DFT results

DFT-r2SCAN predicts that InCoY₃S₇ [P6₃] (remark: doubtful: it includes the strain energy of another functional's geometry) has a ΔHf of -1.66 eV/atom.
DFT-HSE06 gives ZnMo₃ [Pm3̄n] a ΔHf of 0.10 eV/atom.